Crystal & Space group & System & Functional & Result \\
\hline
TiCrC$_2$ (10$\bar{1}$4) & R$\bar{3}$m & - & DFT-r2SCAN & E$_{ad}$ (intact NH$_3$, r2SCAN) -0.82 eV \\
ordered In$_{0.25}$Ga$_{0.75}$N & Cm & Pd$_{In}$ center & the study of a defect (r2SCAN, against HSE06's band edges) & formation energy of the defect with the Fermi level at mid-gap, under growth conditions that favour it 5.08 eV \\